Simulation summary

Q: What does r2SCAN meta-GGA give for PdAuZn (I4mm) (+0.75% biaxial strain in the (001) plane)?
A: The lowest optical phonon at the zone centre (negative if imaginary) is 93.59 cm⁻¹.

Q: What does r2SCAN meta-GGA give for Ti4PtLi (P4/mmm) (-2.4% biaxial strain in the (110) plane)?
A: The lowest optical phonon at the zone centre (negative if imaginary) is 112.1 cm⁻¹.

Task: estimate the SG4 result for PtZnIn (F-43m).
Answer: lowest optical phonon at the zone centre (negative if imaginary) 139.6 cm⁻¹

Task: estimate the HSE06+D3(BJ) result for Hf2TiS6 (P-3m1).
Answer: lowest optical phonon at the zone centre (negative if imaginary) 25.93 cm⁻¹

Task: estimate the PET-OMAD-S (machine-learned potential) result for In2Al2PSb2As (C2).
Answer: lowest optical phonon at the zone centre (negative if imaginary) 53.48 cm⁻¹

Q: What does DFT (PBEsol) give for LaPtZn2 (R3m)?
A: The lowest optical phonon at the zone centre (negative if imaginary) is 65.81 cm⁻¹, the resistivity from phonons at 300 K (in the basal plane) is 30.46 μΩ cm, the resistivity from phonons at 300 K (along c) is 88.70 μΩ cm, the electron-phonon coupling constant λ is 0.715 and the electrons' mean free path at 300 K is 3.695 nm.

Task: estimate the HSE06 hybrid DFT result for Ti4NbC4 (I4/m).
Answer: lowest optical phonon at the zone centre (negative if imaginary) 182.3 cm⁻¹

Q: What does r2SCAN meta-GGA give for Ir6SiGe (I-42m) (+1.5% uniaxial strain along [001])?
A: The lowest optical phonon at the zone centre (negative if imaginary) is 58.87 cm⁻¹.

Task: estimate the PET-MAD-S 1.6+D3(BJ) (machine-learned potential) result for TaRuBi (F-43m).
Answer: lowest optical phonon at the zone centre (negative if imaginary) 147.3 cm⁻¹

Q: What does PET-MAD-S 1.6+D3(BJ) (machine-learned potential) give for Sc2AlN3 (I4/mmm) (at 1.5 GPa)?
A: The lowest optical phonon at the zone centre (negative if imaginary) is 138.8 cm⁻¹.

Task: estimate the HSE06 hybrid DFT result for MgZr2Sn (I4/mmm).
Answer: lowest optical phonon at the zone centre (negative if imaginary) 108.9 cm⁻¹

Q: What does DFT (PBEsol) give for BaIrCl6 (R-3m)?
A: The lowest optical phonon at the zone centre (negative if imaginary) is -40.25 cm⁻¹.

Q: What does r2SCAN meta-GGA give for Zr2P2O (C2/m)?
A: The lowest optical phonon at the zone centre (negative if imaginary) is 98.88 cm⁻¹.

Q: What does r2SCAN meta-GGA give for AlB2N3 (P63mc) (at 12 GPa)?
A: The lowest optical phonon at the zone centre (negative if imaginary) is 123.8 cm⁻¹, the mean lattice thermal conductivity at 300 K is 136.7 W/(m K), the lattice thermal conductivity across the c axis at 300 K is 162.4 W/(m K), the lattice thermal conductivity along the c axis at 300 K is 85.34 W/(m K) and the mean lattice thermal conductivity at 300 K with a single isotope of each element is 147.0 W/(m K).

Task: estimate the DFT (PBEsol) result for Na2ScInCl6 (R3).
Answer: lowest optical phonon at the zone centre (negative if imaginary) 47.86 cm⁻¹, mean electronic relative permittivity 3.494, long-wavelength refractive index (mean over directions) 1.869 and birefringence (extraordinary less ordinary index) 0.011

Task: estimate the SevenNet-l3i5 (machine-learned potential) result for YSc2GaO (P4/mmm).
Answer: lowest optical phonon at the zone centre (negative if imaginary) 64.57 cm⁻¹

Q: What does DFT (PBEsol) give for ZnHgTe2 (P-4m2)?
A: The lowest optical phonon at the zone centre (negative if imaginary) is 30.41 cm⁻¹, the mean lattice thermal conductivity at 300 K is 2.369 W/(m K), the lattice thermal conductivity along the c axis at 300 K is 1.957 W/(m K) and the mean lattice thermal conductivity at 300 K with a single isotope of each element is 2.390 W/(m K).

Q: What does HSE06 hybrid DFT give for Sc3CoAl3Ge2 (P-62m)?
A: The lowest optical phonon at the zone centre (negative if imaginary) is 177.4 cm⁻¹.

Q: What does HSE06 hybrid DFT give for CdSiP2 (I-42d) (+1% uniaxial strain along [100])?
A: The lowest optical phonon at the zone centre (negative if imaginary) is 70.69 cm⁻¹.

Task: estimate the HSE06 hybrid DFT result for LuScGe2O7 (C2) (on the lattice of LaScGe2O7).
Answer: lowest optical phonon at the zone centre (negative if imaginary) 80.80 cm⁻¹

Task: estimate the DFT (PBEsol) result for wolframite-type GaTaO4 (P2/c).
Answer: lowest optical phonon at the zone centre (negative if imaginary) 113.3 cm⁻¹

Q: What does EAM (force field) give for NiCu4 (I4/m) (+1.2% biaxial strain in the (001) plane)?
A: The lowest optical phonon at the zone centre (negative if imaginary) is 150.8 cm⁻¹.

Task: estimate the r2SCAN meta-GGA result for LuTaO4 (P2/c) (+2.4% uniaxial strain along [010], other dimensions held).
Answer: lowest optical phonon at the zone centre (negative if imaginary) 68.92 cm⁻¹

Q: What does r2SCAN+D3(BJ) give for RbSc2Cl7 (Cmmm) (+3% biaxial strain in the (001) plane, other dimensions held)?
A: The lowest optical phonon at the zone centre (negative if imaginary) is 41.23 cm⁻¹, the mean electronic relative permittivity is 3.389 and the long-wavelength refractive index (mean over directions) is 1.841.

Task: estimate the PET-MAD-S 1.6 (machine-learned potential) result for Ta2W4Mo (R-3m).
Answer: lowest optical phonon at the zone centre (negative if imaginary) 115.3 cm⁻¹

Q: What does HSE06 hybrid DFT give for Ga2Al2N3P (P3m1) (-0.8% biaxial strain in the (0001) plane)?
A: The lowest optical phonon at the zone centre (negative if imaginary) is 75.70 cm⁻¹.

Q: What does DFT (PBEsol) give for CoCu2In2 (P3m1) (at 8 GPa)?
A: The lowest optical phonon at the zone centre (negative if imaginary) is 109.3 cm⁻¹.

Task: estimate the PET-MAD-S 1.6 (machine-learned potential) result for NiGe (Pmmn).
Answer: lowest optical phonon at the zone centre (negative if imaginary) 109.1 cm⁻¹

Task: estimate the DFT (PBEsol) result for Nb5Mo3 (P4/mmm).
Answer: lowest optical phonon at the zone centre (negative if imaginary) 59.20 cm⁻¹, resistivity from phonons at 300 K (in the basal plane) 5.884 μΩ cm, resistivity from phonons at 300 K (along c) 8.511 μΩ cm, electron-phonon coupling constant λ 0.338 and electrons' mean free path at 300 K 10.94 nm

Task: estimate the DFT (PBEsol) result for Fe2CoGe (P4/mmm).
Answer: lowest optical phonon at the zone centre (negative if imaginary) 154.6 cm⁻¹

Q: What does r2SCAN meta-GGA give for CaHgC4N4S4 (I-4)?
A: The lowest optical phonon at the zone centre (negative if imaginary) is -62.97 cm⁻¹, the mean electronic relative permittivity is 3.445, the long-wavelength refractive index (mean over directions) is 1.856 and the birefringence (extraordinary less ordinary index) is -0.221.

Task: estimate the r2SCAN meta-GGA result for V2Ru3Zn (P4/mmm) (-2.4% uniaxial strain along [001], other dimensions held).
Answer: lowest optical phonon at the zone centre (negative if imaginary) 124.3 cm⁻¹